* Pd3Pt3Sn2 (Pmmm): r2SCAN resistivity times mean free path along worst axis 57.3 ×10⁻¹⁶ Ω m²
* Zn6Ga2Al (C2/m): r2SCAN resistivity times mean free path along worst axis 12.7 ×10⁻¹⁶ Ω m²
* LaMg2Pd4Zn (R-3m): r2SCAN resistivity times mean free path along worst axis 13.7 ×10⁻¹⁶ Ω m²
* Ca2MnPd4As3 (No. 115): r2SCAN resistivity times mean free path along worst axis 22.2 ×10⁻¹⁶ Ω m²
* Ti3NbB4 (No. 38): r2SCAN resistivity times mean free path along worst axis 18.6 ×10⁻¹⁶ Ω m²
* NiCu2Au2 (No. 12): r2SCAN resistivity times mean free path along worst axis 9.19 ×10⁻¹⁶ Ω m²
* Zr4AuAs (P4/mcc): r2SCAN resistivity times mean free path along worst axis 22.5 ×10⁻¹⁶ Ω m²
* Y3Rh9Si2Bi3 (No. 189): r2SCAN resistivity times mean free path along worst axis 88.1 ×10⁻¹⁶ Ω m²
* SrMgAuZn2 (No. 44): r2SCAN resistivity times mean free path along worst axis 14.6 ×10⁻¹⁶ Ω m²
* BaZn2AlSi (No. 107): r2SCAN resistivity times mean free path along worst axis 25.4 ×10⁻¹⁶ Ω m²
* Mn3CoAs4 (No. 10): r2SCAN resistivity times mean free path along worst axis 18.8 ×10⁻¹⁶ Ω m², spin polarisation of current 88 %
* La4Sb2N2Se (C2/m): r²SCAN+rVV10 resistivity times mean free path along worst axis 201 ×10⁻¹⁶ Ω m²
* Y3In (I4/mmm): r2SCAN resistivity times mean free path along worst axis 66.5 ×10⁻¹⁶ Ω m²
* Sr2Pd4Zn3Ge (No. 115): r2SCAN resistivity times mean free path along worst axis 35.6 ×10⁻¹⁶ Ω m²
* AgZnAl4 (No. 12): r2SCAN resistivity times mean free path along worst axis 8.60 ×10⁻¹⁶ Ω m²
* Hf4AgZn (No. 123): r2SCAN resistivity times mean free path along worst axis 30.9 ×10⁻¹⁶ Ω m²
* La4RhAg3 (P4/mmm): r2SCAN resistivity times mean free path along worst axis 16.5 ×10⁻¹⁶ Ω m²
* Ca2Pd5Au5 (No. 47): r2SCAN resistivity times mean free path along worst axis 22.7 ×10⁻¹⁶ Ω m²
* Mg2Fe3Sn (No. 166): r2SCAN resistivity times mean free path along worst axis 30.8 ×10⁻¹⁶ Ω m²
* Ba5Ag2Au (No. 15): r2SCAN resistivity times mean free path along worst axis 69.6 ×10⁻¹⁶ Ω m²
* HfCu7Al5 (Imm2): r2SCAN resistivity times mean free path along worst axis 19.2 ×10⁻¹⁶ Ω m²
* Fe5Zn3 (No. 65): r2SCAN resistivity times mean free path along worst axis 14.5 ×10⁻¹⁶ Ω m², spin polarisation of current 59 %
* Ni3PS (No. 11): r2SCAN resistivity times mean free path along worst axis 20.2 ×10⁻¹⁶ Ω m²
* Sr2Rh4GaSb3 (P-4m2): r2SCAN resistivity times mean free path along worst axis 27.0 ×10⁻¹⁶ Ω m²